Calculated properties

Compound; Space group; System; Functional; Surface energy [J/m2]
tetragonal Ti2Ni2In; P4_2/mnm; (100) facet, 13.7 Å film; PET-OMAD-S (machine-learned potential); 1.9